compound & symmetry & case & functional & remark & theoretical energy band gap [eV] \\
\hline
cesium gold fluoride CsAuF$_6$ & No. 148 & - & HISS & - & 5.6 \\
Zr2TaSnSe8 & Pm & sheet, 1 layer & HSE06+D3(BJ) & - & 0.0 \\
Sr2Cu2ScAlN2 & Imma & - & HSE06 & - & 0.0 \\
WSiGe & No. 38 & - & WC & - & 0.0 \\
Ba-Mg-Au-Ga compound BaMgAuGa$_2$ & No. 44 & (1 0 0) surface, 8.9 Å film & PBEsol & - & 0.0 \\
Ir-Ni compound Ir$_3$Ni & No. 123 & (1 1 0) surface, 7.6 Å film & PBEsol & - & 0.0 \\
Cs2Hg3Sn2S8 & P-1 & - & HSE06 & - & 2.7 \\
CdZn2STe2 & Imm2 & (100) surface, 12.6 Å film & HSE06 & - & 2.2 \\
Ga5PAs3Sb & R3m & (11-20) surface, 6.1 Å film & HSE06 & - & 0.8 \\
yttrium zirconium oxide Y$_2$Zr$_2$O$_7$ & No. 12 & (0 1 0) surface, 9.4 Å film & HSE12 & - & 5.6 \\
ordered CoNiGe$_{0.5}$Si$_{1.5}$ & No. 42 & (1 1 0) surface, 6.6 Å film & HISS & - & 0.0 \\
Mn-Fe compound MnFe$_4$ & No. 166 & (0001) surface, 8.0 Å film & WC & - & 0.0 \\
tantalum titanium oxide TaTi$_2$O$_6$ & No. 136 & - & PBEsol+SOC & - & 0.0 \\
LuNi & Pnma & - & HSE06 & - & 0.0 \\
Nb-Rh-Cu-In compound NbRhCuIn & No. 216 & (1 1 0) surface, 11.1 Å film & HISS & - & 0.0 \\
Fe-Ir compound Fe$_3$Ir & No. 166 & (0001) surface, 5.1 Å film & PBEsol+DMFT & - & 0.0 \\
Hf-Au-In compound HfAuIn & No. 63 & (0 0 1) surface, 5.1 Å film & mBEEF & - & 0.0 \\
LaYAl2 & P4/mmm & (110) surface, 15.5 Å film & PBEsol & - & 0.0 \\
UOS & No. 129 & (1 0 0) surface, 3.7 Å film & HSE06 & doubtful & 2.4 \\
yttrium copper aluminum silicide Y$_3$CuAl$_3$Si$_2$ & No. 189 & (10-10) surface, 17.8 Å film & HISS & - & 0.0 \\
ScZrAl & I4mm & (110) surface, 11.1 Å film & HSE06 & - & 0.0 \\
lithium europium oxide LiEuO$_2$ & No. 62 & (1 0 0) surface, 11.3 Å film & HSE06 & doubtful & 2.8 \\
cesium chromium fluoride Cs$_2$CrF$_6$ & No. 225 & (1 1 0) surface, 12.6 Å film & HSE06 & - & 2.8 \\
ordered GaP$_{0.25}$As$_{0.5}$Sb$_{0.25}$ & No. 115 & - & HSE06 & - & 1.1 \\
Ca3PdIn3Sn2 & P-62m & (10-10) surface, 6.5 Å film & HSE03 & - & 0.0 \\
InGa$_2$PSb$_2$ & No. 8 & (0 1 0) surface, 4.2 Å film & r2SCAN & - & 1.5 \\
Sc$_2$PBi & No. 166 & (11-20) surface, 9.5 Å film & r2SCAN+SOC & - & 0.0 \\
strontium rhodium arsenide SrRhAs & No. 198 & - & HISS & - & 0.0 \\
tungsten titanium oxide WTiO$_4$ & No. 109 & (1 1 0) surface, 9.5 Å film & HSE06 & - & 0.0 \\
Ti-W-Co-Ni compound TiWCoNi & No. 47 & - & optPBE-vdW & - & 0.0 \\
Nb-Au compound Nb$_8$Au & No. 139 & (1 0 0) surface, 9.7 Å film & r2SCAN & - & 0.0 \\
LiMgInO3 & Imm2 & (010) surface, 10.7 Å film & HSE06 & - & 3.8 \\